α-cristobalite SiO2(101) with 4.9 single silanols per nm², band of the O-H stretch of OH bonded to Zn (one mode per cell) at the reacting site before the step Zn-O-H* + HfCl4 → Zn-O-HfCl3* + HCl (earlier: ZnMe2 binds at O-H and loses Me as CH4, then H2O replaces the grafted group's Me with OH, releasing CH4), 1.6 nm² cell / rev-vdW-DF2 (remark: such values missed their lab check in r2SCAN+rVV10) / harmonic frequency: 3696 cm^-1
bare Mo(110), band of the wag of H bonded to B and Mo (2 modes per cell) at the reacting site after the step BH3 → BH2* + H*, 1.1 nm² cell / r2SCAN+rVV10 (remark: such values missed their lab check in r2SCAN+rVV10; the product may have lower forms) / intensity-weighted ⟨ν̃_harm⟩: 433 cm^-1 / harmonic band position after H → D exchange: 310 cm^-1
otherwise unpassivated Si(001)-2×1 with one Ge surface layer, band of the antisymmetric Si-H stretch of SiH2 bonded to two Ge (one mode per cell) at the reacting site before the step SiH2* → SiH* + H* (bridging neighbouring atoms of two dimers in one row (Ge and Ge)), 2.4 nm² cell / PBEsol / harmonic frequency: 2095 cm^-1
hydroxylated α-Al2O3(0001) surface with 15.3 bridging OH groups per nm², band of the torsion of CH3 bonded to Si (mixed with the skeletal bend at OH bonded to two Al; skeletal bend at Al bonded to six O; 4 modes per cell) at the reacting site before the step O-SiMe3* + AlMe3 → O-AlMe2* + SiMe4 (earlier: SiMe3(NMe2) binds at O-H and loses NMe2 as HNMe2), 1.4 nm² cell / rev-vdW-DF2 (remark: such values missed their lab check in r2SCAN+rVV10; less sure, as it couples to atoms that were held) / intensity-weighted ⟨ν̃_harm⟩: 332 cm^-1